Task: estimate the r2SCAN result for a Zn atom (bonded to 4 O; 3.65 Å from the defect) at an O vacancy (charge +2; the missing O was bonded to 1 In, 1 Ga and 1 Zn; nearest metals Zn at 2.3 Å, In at 2.6 Å, Ga at 2.7 Å, Zn at 3.2 Å and In at 3.4 Å) in amorphous InGaZnO4 (remark: such values missed their lab check; a learned potential made the glass).
Answer: quadrupole coupling C_Q of ⁶⁷Zn 16.0 MHz and field-gradient asymmetry η 0.49